Compound & Space group & Method & Result & measured \\
\hline
Pd$_{5}$TlTe$_{2}$ & No. 139 & r2SCAN+rVV10 & ρ$_{calc}$ 10.45 g/cm3; crystal binding energy relative to isolated atoms 3.91 eV per atom; Fermi-level density of states 0.527 per eV per atom & - \\
Mg$_{5}$ZrTa$_{2}$N$_{8}$ & No. 8 & r²SCAN & ρ$_{calc}$ 5.36 g/cm3; signed distance to the hull of all other phases (positive above) 72 meV/atom; crystal binding energy relative to isolated atoms 5.60 eV per atom & - \\
Ba$_{3}$Rh & No. 162 & r2SCAN+rVV10 & ρ$_{calc}$ 4.44 g/cm3; crystal binding energy relative to isolated atoms 3.31 eV per atom & - \\
PbSn$_{2}$O$_{6}$ & No. 150 & r²SCAN & ρ$_{calc}$ 7.93 g/cm3; signed distance to the hull of all other phases (positive above) 35 meV/atom; crystal binding energy relative to isolated atoms 4.46 eV per atom & - \\
TaVO$_{5}$ & No. 62 & r2SCAN+U+rVV10 & ρ$_{calc}$ 4.53 g/cm3; signed distance to the hull of all other phases (positive above) -10 meV/atom & - \\
LiSr$_{4}$ & No. 139 & r²SCAN & ρ$_{calc}$ 2.39 g/cm3; crystal binding energy relative to isolated atoms 1.74 eV per atom & - \\
Li$_{3}$LuAt$_{6}$ & No. 12 & r2SCAN+rVV10 & ρ$_{calc}$ 6.88 g/cm3; signed distance to the hull of all other phases (positive above) 4 meV/atom & - \\
FeBe$_{4}$B & No. 160 & r²SCAN & ρ$_{calc}$ 3.77 g/cm3; signed distance to the hull of all other phases (positive above) 66 meV/atom; Fermi-level density of states 0.34 per eV per atom & - \\
ordered PdI1.5Br0.5 & P21, #4 & r²SCAN & ρ$_{calc}$ 5.36 g/cm3; signed distance to the hull of all other phases (positive above) 24 meV/atom; crystal binding energy relative to isolated atoms 2.52 eV per atom & - \\
Pd$_{2}$GaVO$_{4}$ & No. 166 & r²SCAN & ρ$_{calc}$ 7.30 g/cm3; signed distance to the hull of all other phases (positive above) 127 meV/atom; crystal binding energy relative to isolated atoms 5.01 eV per atom; Fermi-level density of states 0.16 per eV per atom & - \\
MgSn$_{2}$S$_{4}$ & No. 227 & r²SCAN & ρ$_{calc}$ 3.91 g/cm3; signed distance to the hull of all other phases (positive above) 151 meV/atom; crystal binding energy relative to isolated atoms 3.54 eV per atom; Fermi-level density of states 0.64 per eV per atom & - \\
ReBe$_{3}$ & No. 221 & r²SCAN & ρ$_{calc}$ 9.23 g/cm3; crystal binding energy relative to isolated atoms 4.91 eV per atom; Fermi-level density of states 0.329 per eV per atom & - \\
BaMnO3 & P63cm & r2SCAN+U & ρ$_{calc}$ 5.79 g/cm3; signed distance to the hull of all other phases (positive above) -27 meV/atom & BaMnO3 (β, hexagonal, P63/mmc): density = 6.07 g/cm³ (pycnometry) \\
Na3NbO4 & C2/c & r2SCAN+rVV10 & ρ$_{calc}$ 3.97 g/cm3; signed distance to the hull of all other phases (positive above) 6 meV/atom; crystal binding energy relative to isolated atoms 5.16 eV per atom & Na3NbO4 (cubic): density = 3.83 g/cm³ \\
MnAlSi & P4/nmm & r2SCAN+rVV10 & ρ$_{calc}$ 5.13 g/cm3; signed distance to the hull of all other phases (positive above) -57 meV/atom; crystal binding energy relative to isolated atoms 4.35 eV per atom & - \\
Cs$_{2}$SnBr$_{3}$F$_{3}$ & No. 198 & r²SCAN & ρ$_{calc}$ 4.02 g/cm3; signed distance to the hull of all other phases (positive above) 42 meV/atom; crystal binding energy relative to isolated atoms 3.44 eV per atom & - \\